Calculated properties

Si(111) surface with every top-layer atom capped by a single Cl, recoil ejection of Si from the surface, θ = 0° kick along the outward normal to Si, 14.1 eV, anchored by 4 Si-Si bonds, 2.83 Å below the highest atom, 1.15 nm² cell, 0 K, single trajectory by r2SCAN molecular dynamics => E_kin,⊥ of the Si atom at 49.03 fs 4.58 eV, E_kin,⊥ of the Si atom at 57.19 fs 4.14 eV, E_kin,⊥ of the Si atom at 67.77 fs 3.25 eV, E_kin,⊥ of the Si atom at 80.15 fs 2.17 eV, E_kin,⊥ of the Si atom at 92.57 fs 1.54 eV, E_kin,⊥ of the Si atom at 110.62 fs 0.96 eV
amorphous SiO2 with 4.1 Si-CH3 per nm², recoil ejection of Si from the surface, PKA: Si with 4 Si–O bonds to the surface, depth from topmost atom: 5.60 Å, E_PKA = 28.22 eV, direction: outward normal, cell: 1.45 nm², temperature: 0 K, one trajectory by r2SCAN molecular dynamics (remark: a learned potential made the glass) => E_kin,⊥ of the Si atom at 38.49 fs 4.58 eV, E_kin,⊥ of the Si atom at 47.49 fs 3.30 eV, E_kin,⊥ of the Si atom at 57.99 fs 2.42 eV, E_kin,⊥ of the Si atom at 71.49 fs 1.85 eV, E_kin,⊥ of the Si atom at 86.49 fs 1.56 eV, E_kin,⊥ of the Si atom at 101.49 fs 1.38 eV